Within r²SCAN+rVV10, monoclinic K3Ce2TiS6 (space group C2/m) is found to have a hull distance of 56 meV per atom, an E_coh of 4.82 eV per atom and a crystal density of 3.43 g/cm³.
orthorhombic MgIrO4 (space group Pnc2) was studied in r²SCAN, where its n(Ir 5d) per atom summed over filled states equals 6.1, its E_F-referenced center of mass of the occupied Ir 5d partial DOS equals -4.83 eV, its n(O 2p) per atom summed over filled states equals 4.9 and its E_F-referenced center of mass of the occupied O 2p partial DOS equals -3.60 eV.